- RbNaO [F-43m, #216]: DFT-LDA (remark: doubtful) directional harmonic mean hole mass ⟨1/mh*⟩⁻¹ 3.047 m₀
- ScTaN2O [Pmc2_1, #26]: MS-B86bl directional harmonic mean hole mass ⟨1/mh*⟩⁻¹ 0.662 m₀
- Hf2ZrSSe5 [Cm]: rVV10 directional harmonic mean hole mass ⟨1/mh*⟩⁻¹ 0.464 m₀, GH 23.02 GPa, Hill Young's modulus EH 56.89 GPa, frequency of the highest optical mode at Γ in the computed cell 278.2 cm-1, mixing energy relative to Zr3SSe5 and Hf3SSe5 in the P31m structure 0.325 meV per atom, ν_VRH 0.235
- ScClBr2 [C2/m, #12]: r²SCAN+D3(BJ) directional harmonic mean hole mass ⟨1/mh*⟩⁻¹ 1.161 m₀, frequency of the highest optical mode at Γ in the computed cell 326.2 cm-1
- Sr4P2ClBr [P2/m, #10]: GAM (remark: doubtful) directional harmonic mean hole mass ⟨1/mh*⟩⁻¹ 0.996 m₀
- CdMg2S2Se [Imm2]: PBEsol+U (remark: doubtful) directional harmonic mean hole mass ⟨1/mh*⟩⁻¹ 0.826 m₀
- Ga2Al2Te3S3 [Cm]: SCAN+rVV10 (remark: doubtful) directional harmonic mean hole mass ⟨1/mh*⟩⁻¹ 0.486 m₀
- BaNb2O6 [Pbam, #55]: LAK (remark: doubtful) directional harmonic mean hole mass ⟨1/mh*⟩⁻¹ 1.930 m₀
- BaSrPb2O6 [I-42m]: r²SCAN (remark: doubtful: the gap is so narrow that the bands may be inverted) directional harmonic mean hole mass ⟨1/mh*⟩⁻¹ 0.655 m₀
- Na2HOBr [P21/m]: OFR2 (remark: doubtful) directional harmonic mean hole mass ⟨1/mh*⟩⁻¹ 1.088 m₀
- Al6P5As [Pmm2, #25]: LAK directional harmonic mean hole mass ⟨1/mh*⟩⁻¹ 0.456 m₀
- Zn4SSe2Te [P-4m2, #115]: GGA-PBEsol directional harmonic mean hole mass ⟨1/mh*⟩⁻¹ 0.237 m₀, GH 28.33 GPa, Hill Young's modulus EH 73.99 GPa, elastic tensor component C11 110.3 GPa, elastic tensor component C12 30.65 GPa
- Cd4As3P5 [P2, #3]: r²SCAN (remark: doubtful) directional harmonic mean hole mass ⟨1/mh*⟩⁻¹ 0.671 m₀
- CaZnSSe [P-4m2, #115]: r²SCAN (remark: doubtful) directional harmonic mean hole mass ⟨1/mh*⟩⁻¹ 1.407 m₀
- Rb2SnMg2Te4 [C2/m]: GGA-PBEsol directional harmonic mean hole mass ⟨1/mh*⟩⁻¹ 0.641 m₀, GH 11.84 GPa, Hill Young's modulus EH 29.83 GPa, ν_VRH 0.260, polycrystalline longitudinal elastic wave velocity vl 2.860 km/s
- Pb2CdS3 [Immm, #71]: r²SCAN directional harmonic mean hole mass ⟨1/mh*⟩⁻¹ 0.297 m₀
- LaPtAsO6 [P312]: OFR2 directional harmonic mean hole mass ⟨1/mh*⟩⁻¹ 2.544 m₀
- Sr2Ca2Bi2S [I4/mmm, #139]: AM05 directional harmonic mean hole mass ⟨1/mh*⟩⁻¹ 0.182 m₀, GH 24.36 GPa, Hill Young's modulus EH 59.72 GPa, elastic tensor component C11 87.50 GPa, elastic tensor component C12 9.30 GPa
- K2MgCdSb2 [P-4m2, #115]: r²SCAN (remark: doubtful) directional harmonic mean hole mass ⟨1/mh*⟩⁻¹ 0.294 m₀
- Sr2ScBiO6 [R-3, #148]: GGA-PBEsol directional harmonic mean hole mass ⟨1/mh*⟩⁻¹ 3.632 m₀
- Pb4S3Se [Pmmm, #47]: r²SCAN (remark: doubtful) directional harmonic mean hole mass ⟨1/mh*⟩⁻¹ 0.140 m₀
- PbGaAlTe4 [P4/nbm, #125]: r²SCAN directional harmonic mean hole mass ⟨1/mh*⟩⁻¹ 0.572 m₀
- La2TaNbO8 [Cm, #8]: r²SCAN+D3(BJ) (remark: doubtful) directional harmonic mean hole mass ⟨1/mh*⟩⁻¹ 2.440 m₀
- GeS2O8 [C2/m]: r²SCAN+D3(BJ) (remark: doubtful) directional harmonic mean hole mass ⟨1/mh*⟩⁻¹ 3.981 m₀
- AgAuBi2O4 [C2/m, #12]: HSE directional harmonic mean hole mass ⟨1/mh*⟩⁻¹ 1.490 m₀, GH 20.48 GPa, Hill Young's modulus EH 53.41 GPa, frequency of the highest optical mode at Γ in the computed cell 658.6 cm-1, mixing energy relative to AuBiO2 and AgBiO2 in the C2/m structure -3.350 meV per atom, ν_VRH 0.304
- BaSr2Sb2 [P-3m1, #164]: GGA-PBEsol (remark: doubtful: two programs disagree under PBEsol) directional harmonic mean hole mass ⟨1/mh*⟩⁻¹ 0.371 m₀, elastic tensor component C33 15.12 GPa
- CsNaLiTaS4 [I-4, #82]: DFT-LDA directional harmonic mean hole mass ⟨1/mh*⟩⁻¹ 1.254 m₀, frequency of the highest optical mode at Γ in the computed cell 441.1 cm-1
- SrTiF6 [Fm-3m]: DFT-LDA (remark: doubtful) directional harmonic mean hole mass ⟨1/mh*⟩⁻¹ 6.649 m₀
- SrAg2GeS2Se2 [C2]: r²SCAN+rVV10 directional harmonic mean hole mass ⟨1/mh*⟩⁻¹ 0.379 m₀
- CdIn2SiO6 [R3]: MVS (remark: doubtful) directional harmonic mean hole mass ⟨1/mh*⟩⁻¹ 1.605 m₀
- ScGeIO6 [P312, #149]: mBJ (remark: doubtful) directional harmonic mean hole mass ⟨1/mh*⟩⁻¹ 0.708 m₀
- K2AuAgS2 [C2/m, #12]: GGA-PBEsol (remark: doubtful) directional harmonic mean hole mass ⟨1/mh*⟩⁻¹ 0.392 m₀